First-principles data

* baddeleyite (ZrO2), complex formed by a nitrogen-for-oxygen substitution and a hafnium-for-zirconium substitution (N_O–Hf_Zr), charge +2, spin 1/2, on the O site with 3 Zr at a mean 2.09 Å, about C1 symmetry, nucleus: Zr with 7 O at 2.07 to 2.31 Å, 3.15 Å from the atom with the most spin: PBEsol on HSE06 geometries quadrupolar coupling constant of ⁹¹Zr -44.5 MHz, ∫(ρ↑ − ρ↓) dV over the atom's Voronoi cell 0.009 electrons
* Hf1 O4 Zr1 (Pc, No. 7), complex formed by hydrogen at an interstitial site and a tungsten-for-hafnium substitution (H_i–W_Hf), polar orthorhombic phase, Hf and Zr in alternate (001) planes, charge -1, spin 1, about C1 symmetry, nucleus: Zr with 7 O at 2.04 to 2.26 Å, 3.41 Å from the atom with the most spin: DD-PBE0 on HSE06 geometries (remark: not checked against measurements) quadrupolar coupling constant of ⁹¹Zr 22.7 MHz